DFT results

WC gives barium digermanide in P-3m1 a DOS near EF (about ±0.2 eV) of 0.095 states/eV per atom.

HSE06+D3(BJ) gives C10H6O6 in C2/c (at p = 1.5 GPa) a lowest optical phonon frequency at Γ (imaginary shown as negative) of 62.23 cm⁻¹.